1. CuPdF5 (Immm): PBEsol+U (remark: has imaginary modes; without LO-TO splitting) highest Γ-point phonon frequency 761 1/cm
2. BiMg2O2(PO4) (Pnma), at a temperature of 300 K: DFT (r2SCAN) median phonon mean free path for heat conduction 21 nm, median velocity of the phonons responsible for heat conduction 2.5 km/s, median relaxation time τ of the heat carriers 11 ps
3. RhSbSe4 (C2/m): r2SCAN+rVV10 vibrational free energy F_vib at T = 50 K 30 meV/atom, vibrational free energy F_vib at T = 100 K 26 meV/atom, vibrational free energy F_vib at T = 200 K 7 meV/atom, vibrational free energy F_vib at T = 298 K -23 meV/atom, vibrational free energy F_vib at T = 600 K -159 meV/atom, vibrational free energy F_vib at T = 1000 K -398 meV/atom
4. magnesium aluminum selenide (MgAl2Se4) (R-3m), at a temperature of 300 K: r2SCAN+rVV10 frequency below which phonons contribute 50% of κL 65 1/cm, frequency below which phonons contribute 90% of κL 118 1/cm